DFT results

Compound, Functional, Grain-boundary segregation free energy ΔG_seg [eV], Grain boundary segregation energy for the lowest-energy site [eV], Solute relaxation volume [Å3]
Cu alloyed with Pd (T = 650 K), DFT (r2SCAN), -0.186, -0.374, 4.03
Ag alloyed with Sr (T = 550 K), DFT (r2SCAN), -0.873, -1.09, 18.2
Ba in Cu at 600 K, DFT (r2SCAN), -2.27, -2.83, 25.4
Bi in Cu at 650 K, DFT (r2SCAN), -1.04, -1.52, 16.3
Cu alloyed with P (T = 450 K), DFT (r2SCAN), -0.901, -1.05, 1.30
Ag alloyed with B (T = 750 K), DFT (r2SCAN), -0.284, -0.742, 11.0
P in Ag at 400 K, DFT (r2SCAN), -0.495, -0.754, -1.36
Cu alloyed with Ga (T = 550 K), DFT (r2SCAN), -0.226, -0.296, 2.93
Cu alloyed with Hg (T = 550 K), DFT (r2SCAN), -0.535, -0.887, 9.76
Al alloyed with Li (T = 600 K), DFT (r2SCAN), -0.195, -0.215, 0.277
Al alloyed with Ir (T = 600 K), DFT (r2SCAN), -0.638, -0.826, -7.57
Cu alloyed with Cd (T = 650 K), DFT (r2SCAN), -0.498, -0.812, 8.48